Calculated properties

With HSEsol, we obtain for the (100) surface of Ag2HgSiTe4 (I-42m) (9.4 Å film) an electron affinity of 4.82 eV. Calculations on a (10-11)-oriented surface of SrCd<sub>2</sub>As<sub>2</sub> (#164) (6.8 Å film) with PBE yield an electron affinity of 3.09 eV. Calculations on a (1 0 0)-oriented surface of stishovite (SiO<sub>2</sub>) (#136) (6.3 Å film) with LDA yield an electron affinity of 4.27 eV. Experiment gives SiO2 (amorphous) an electron affinity of 0.9 eV (298 K). With PBEsol+D3(BJ), we obtain for a sheet of BiSbTe3 (R3m) (3 layers) (remark: doubtful) an electron affinity of 4.34 eV. Calculations on a sheet of PbSe (Cmcm) (2 layers) with LDA yield an electron affinity of 3.79 eV. In the lab, PbSe (Fm-3m) shows an electron affinity of 4.2 eV. Calculations on a (0 1 0)-oriented surface of β-Ag<sub>2</sub>Te (#14) (4.4 Å film) with r2SCAN+D4 yield an electron affinity of 3.85 eV. Calculations on a (100)-oriented surface of AgCuAs2S2 (Pmn21) (film thickness 5.8 Å) with LDA yield an electron affinity of 4.19 eV. Calculations on a (1 1 0)-oriented surface of zinc-blende AlN (15.6 Å film) with r2SCAN yield an electron affinity of 2.52 eV. In experiments on AlN (wurtzite, P63mc), the electron affinity is 1.9 eV (298 K). With HSE06@PBE, we obtain for an atomically thin sheet of 1T-SnSe<sub>2</sub> (#164) (1 layer) an electron affinity of 5.03 eV. Experiment gives SnSe2 (P-3m1) an electron affinity of 5.18 eV (n-type). With PBEsol, we obtain for an atomically thin sheet of Si<sub>3</sub>H (with Br for the outermost H) an electron affinity of 4.52 eV. Calculations on a (100) film of Ga2PAs (about 8 Å thick ({11-20} on the underlying hexagonal axes), with N for the outermost As) with revPBE yield an electron affinity of 3.89 eV. Calculations on a (1 1 0)-oriented surface of zinc-blende GaP (#216) (7.7 Å film) with SCAN yield an electron affinity of 4.18 eV. Experimentally, it has an electron affinity of 3.45 eV (single crystal, (110) face, cleaved surface, approximate preliminary value, photoemission). Calculations on a (101) film of BaZn2As2 (about 8 Å thick (on the ordered crystal's own axes)) with PBEsol yield an electron affinity of 3.90 eV. With vdW-DF, we obtain for a (100)-oriented film of Ga<sub>2</sub>Al<sub>3</sub>As<sub>5</sub> (about 8 Å thick ({110} on the underlying cubic axes), with P for the outermost As) an electron affinity of 4.01 eV. With r2SCAN, we obtain for a (11-20)-oriented surface of Cd<sub>3</sub>Hg<sub>2</sub>S<sub>3</sub>Se<sub>2</sub> (#160) (6.4 Å film) an electron affinity of 4.29 eV. Calculations on the (11-20) surface of B2PSb (P3m1) (8.7 Å film) with PBEsol yield an electron affinity of 4.56 eV. Calculations on a (010)-oriented film of HfZrO<sub>4</sub> (about 10 Å thick (on the ordered crystal's own axes)) with PBEsol yield an electron affinity of 3.68 eV. With r2SCAN, we obtain for a (10-10)-oriented surface of K<sub>2</sub>PtF<sub>6</sub> (#164) (5.1 Å film) an electron affinity of 3.17 eV. With PBEsol, we obtain for a (1 1 0)-oriented surface of NaLiAl<sub>2</sub>Se<sub>4</sub> (#20) (13.2 Å film) an electron affinity of 3.11 eV. With PBE, we obtain for a (11-20)-oriented surface of InGaNSb (#156) (3.9 Å film) an electron affinity of 3.45 eV. With LDA, we obtain for a (1 1 0)-oriented surface of cubic Mg<sub>2</sub>Sn (9.5 Å film) an electron affinity of 3.64 eV. Calculations on a (0001)-oriented surface of β-Si<sub>3</sub>N<sub>4</sub> (5.9 Å film) with PBEsol yield an electron affinity of 3.98 eV. Experimentally, Si3N4 (amorphous) has an electron affinity of 2.1 eV. With PW91, we obtain for a (11-20)-oriented surface of alpha-GeTe (#160) (4.2 Å film) an electron affinity of 4.06 eV. Experimentally, GeTe (R3m) has an electron affinity of 4.2 eV (2e+20 carriers per cm³, from Al-Al2O3-GeTe junction, tunnelling). With PBEsol, we obtain for a (0 1 0)-oriented surface of Y<sub>2</sub>HfSiO<sub>7</sub> (#8) (13.8 Å film) an electron affinity of 1.72 eV. Calculations on a (1 1 0)-oriented surface of sphalerite-type CdSe (10.8 Å film) with HSE06@PBE yield an electron affinity of 4.16 eV. Measurements on CdSe (hexagonal, P63mc) find an electron affinity of 4.95 eV. Calculations on an atomically thin sheet of Sn<sub>3</sub>S<sub>2</sub>Se<sub>4</sub> (#12) (2 layers) with PBE+rVV10L yield an electron affinity of 5.28 eV. Calculations on a (110)-oriented film of InAs (about 13 Å thick, with Sb for the outermost As) with r2SCAN yield an electron affinity of 4.03 eV. With HSE06@PBE, we obtain for the (110) surface of zinc-blende SiGe (F-43m) (13.7 Å film, hydrogen-capped) an electron affinity of 3.27 eV. Calculations on a (0 0 1)-oriented surface of K<sub>3</sub>SbS<sub>4</sub> (#217) (19.2 Å film) with PBEsol yield an electron affinity of 3.71 eV. Calculations on a (11-20)-oriented surface of In<sub>5</sub>P<sub>3</sub>As<sub>2</sub> (#160) (8.4 Å film) with PBEsol yield an electron affinity of 4.01 eV. With r2SCAN, we obtain for a (10-10)-oriented surface of Li<sub>2</sub>HCl (#166) (4.8 Å film) an electron affinity of 1.76 eV. With r2SCAN, we obtain for a (0 0 1)-oriented surface of orthorhombic perovskite NaMgF<sub>3</sub> (10.7 Å film) an electron affinity of 1.56 eV.